DFT results

According to DFT (r2SCAN), Cu4Ga2LaY2 (C2/m) has an intensity reflection coefficient at 450 nm of 45 %, an intensity reflection coefficient at 550 nm of 61 %, an intensity reflection coefficient at 633 nm of 66 % and an intensity reflection coefficient at 650 nm of 67 %.

According to DFT (r2SCAN), Ag4Ca3In4 (Immm) has an intensity reflection coefficient at 450 nm of 60 %, an intensity reflection coefficient at 550 nm of 60 %, an intensity reflection coefficient at 633 nm of 59 % and an intensity reflection coefficient at 650 nm of 59 %.

At the r2SCAN+rVV10 level, GaTe4Y5 (I4/m) shows an intensity reflection coefficient at 450 nm of 28 %, an intensity reflection coefficient at 550 nm of 32 %, an intensity reflection coefficient at 633 nm of 33 % and an intensity reflection coefficient at 650 nm of 34 %.

According to DFT (r2SCAN), MoNiPt (Imm2) has an intensity reflection coefficient at 450 nm of 65 %, an intensity reflection coefficient at 550 nm of 62 %, an intensity reflection coefficient at 633 nm of 62 % and an intensity reflection coefficient at 650 nm of 62 %.